DFT results

1. LiPt$_{7}$ in Fm$\bar{3}$m: the Boltzmann equation for a metal (r²SCAN, scaled by Ziman's formula, with PBEsol's spin-orbit correction) phonon-limited resistivity at 77 K by Ziman's formula in r2SCAN, with any correction for spin-orbit coupling 3.00 μΩ cm